First-principles data

- ZnCdCe2As2O2 in P-4m2, tetragonal: r²SCAN effective density of valence states at 300 K 9.8e+20 per cm³, distance to the next valence band of its spin 0.00 eV, distance to the valence top of the other spin 0.75 eV
- IrTlRb2O4 in I-4m2, tetragonal: r²SCAN effective density of valence states at 300 K 1.8e+20 per cm³, distance to the next valence band of its spin 0.03 eV, distance to the valence top of the other spin 1.03 eV
- PaB3H12 in Fm-3c, cubic: r²SCAN effective density of valence states at 300 K 1.6e+21 per cm³, distance to the next valence band of its spin 0.00 eV
- VBaTlF6 in P3m1, trigonal: r²SCAN+U effective density of valence states at 300 K 2.1e+21 per cm³, distance to the next valence band of its spin 0.02 eV, distance to the valence top of the other spin 1.63 eV
- CoCaTl2F6 in R-3m, rhombohedral: r²SCAN+U effective density of valence states at 300 K 3.3e+21 per cm³, distance to the next valence band of its spin 0.00 eV, distance to the valence top of the other spin 0.91 eV